Computed values

| crystal | space group | system | functional | remark | result | lab value |
|---|---|---|---|---|---|---|
| rhombohedral PbSn | No. 166 | -3% uniaxial deformation along [1-100], cell otherwise fixed | PBEsol | - | DOS within ~0.2 eV of E_F 0.177 states/eV per atom; strain energy per atom 6.028 meV per atom; uniaxial stress (tension positive) -1.747 GPa | - |
| monoclinic CdO5SiSn | No. 15 | - | MACE-MPA-0 (machine-learned potential) | without LO-TO splitting | highest optical phonon frequency at Γ 901 1/cm | - |
| triclinic MgP3SbSi2Zn | No. 1 | - | PBEsol | doubtful | mean electronic dielectric constant ε_∞ 11.62; mean long-wavelength refractive index 3.409 | - |
| YInI4 | C2/m | - | rVV10 | - | atomic volume 42.6 Å3/atom | - |
| AuPS2 | Pm | - | optB86b-vdW | - | atomic volume 21.9 Å3/atom | - |
| tetragonal BiCl2Sr2 | No. 139 | - | AM05 | doubtful: it includes the strain energy of another functional's geometry | ΔH_f -1.61 eV atom⁻¹ | - |
| orthorhombic AlMoPtTi | No. 47 | - | PBEsol | - | Poisson's ratio (Voigt–Reuss–Hill average) 0.330; polycrystalline P-wave velocity 5.436 km s⁻¹; S-wave velocity of the polycrystalline material 2.738 km s⁻¹; Debye temperature from elastic constants 372.8 K | - |
| hexagonal CdCuLa2Si2 | No. 187 | - | HSE06 | - | atomic volume 23.3 Å3/atom | - |
| 27R-CSi | No. 160 | (0001) biaxial strain, ε = +0.8% | TASK | - | calculated direct band gap 3.974 eV | unstrained CSi (cubic, F-43m): smallest direct gap 6.0 eV (300 K) |
| RaCd2Sb2 | P-3m1 | at 2 GPa | r2SCAN-L | - | atomic volume 32.6 Å3/atom | - |
| monoclinic Li2Na2O4Sn | No. 12 | under uniaxial strain of +3% in the [100] direction | HSE06+BSE | - | lowest direct exciton binding energy 0.680 eV; first bright exciton energy E_X 3.097 eV; n(589 nm) with excitonic effects 1.843 | - |
| hexagonal C2GaSZr4 | No. 187 | - | PBEsol | doubtful | ρ_ph(300 K) in the ab plane 21.35 μΩ-cm | - |
| MgVSn | P4/nmm | at 4 GPa | PET-MAD-S 1.6 (machine-learned potential) | - | atomic volume 18.8 Å3/atom | - |
| Sr2ScTaO6 | P4/mmm | - | HSE06 | - | atomic volume 13.3 Å3/atom | - |
| rhombohedral Al2S3 | No. 148 | - | r2SCAN | - | lowest ω_opt(Γ) (< 0 if imaginary) 171.8 1/cm; Tr(κ_L)/3 at room temperature 6.800 W/m-K; κ_ph(300 K) perpendicular to the c axis 7.459 W/m-K; c-axis lattice thermal conductivity at room temperature 5.481 W/m-K; isotopically pure lattice thermal conductivity κ_pure at room temperature, averaged over x, y and z 6.818 W/m-K | - |
| orthorhombic BiO4Se2Y3 | No. 38 | - | r2SCAN | - | electron band mass 0.93 m0 | - |
| monoclinic SSe2Sn2 | No. 6 | - | rVV10 | - | calculated band gap E_g 0.00 eV | - |
| tetragonal AlGeLa | No. 109 | - | vdW-DF2 | - | DOS within ~0.2 eV of E_F 0.199 states/eV per atom | - |
| BaSrPdAl | R3m | - | r2SCAN | - | calculated band gap E_g 0.00 eV | - |
| triclinic F2H3 | No. 1 | pressurized to 6 GPa | r2SCAN+D3(BJ) | - | atomic volume 7.2 Å3/atom | - |
| monoclinic Cu2S2SiTe2Zn | No. 5 | (001) biaxial strain, ε = -1.5% | r2SCAN+D4+SOC | - | atomic volume 21.3 Å3/atom | - |
| orthorhombic GaMg2N4P | No. 31 | (001) biaxial strain, ε = -1.6% | r2SCAN | - | maximum first-shell bond length around nitrogen 1.667 angstrom; relative change in the (001) interplanar spacing 0.917 % | - |
| tetragonal BaFNaS | No. 129 | under uniaxial strain of +2.4% in the [001] direction | LDA | - | calculated direct band gap 2.958 eV | - |
| ZrHf2B6 | P6/mmm | - | PET-OMat-S (machine-learned potential) | without LO-TO splitting | highest optical phonon frequency at Γ 775 1/cm | - |